DFT results

At the RPBE ΔSCF on r2SCAN+rVV10 geometries level, a surface Ta atom (bonded to 10 Ta, and to Cl of the adsorbate; level with the adsorbate-free surface's top heavy atom; one of 7 alike) beside reacted MoCl5 (split into Mo (on Ta) and 5 × Cl (on Ta)) on bare (110)-oriented tantalum surface (coverage 0.81 per nm²) (remark: its lab check passed, but had no case like this; other products may be lower) shows a BE(Ta 4f7/2) relative to the Fermi edge with single-line experimental calibration of 21.93 eV and a ΔBE(Ta 4f7/2) vs. the substrate peak of 0.36 eV.